crystal	space group	system	measured	functional	c-axis lattice thermal conductivity at 300 K (BTE, PBEsol) [W/m-K]
AgCuCdSiTe4	No. 82	temperature: 300	-	PBEsol	2.22
ilmenite-type ZnGeO3	No. 148	temperature: 300	-	PBEsol	6.22
defect chalcopyrite ZnGa2S4	I-4	temperature: 300	-	PBEsol	15.60
Dy2TeS2	No. 71	temperature: 300	-	PBEsol	1.33
GeS2	I-42d	temperature: 300	-	PBEsol	5.98
MgCdSn2P4	I-4	temperature: 300	-	PBEsol	12.71
half-Heusler TiPdSn	-	temperature: 300	-	PBEsol	15.87
BaIn2Sb4	Pnma	temperature: 300	thermal conductivity = 1.7 W/(m K) (polycrystal, 298 K, ingot sample, total, approximate)	PBEsol	0.60
zinc-blende GaP	-	temperature: 300	thermal conductivity = 75.2 W/(m K) (300 K)	PBEsol	101.25
Cu2GaAlO4	No. 164	temperature: 300	-	PBEsol	48.86
Sn7GeO16	No. 71	temperature: 300	-	PBEsol	24.90
GaAl2N3	No. 8	temperature: 300	-	PBEsol	104.91